Calculated properties

Formula	Symmetry	Method	Remark	Result
cubic ZrO2	-	revPBE	-	hole mass (harmonic mean over directions) 0.712 m_e
Pb3CdSSe3	R3m	PBE	without LO-TO splitting	top optical phonon 203 cm-1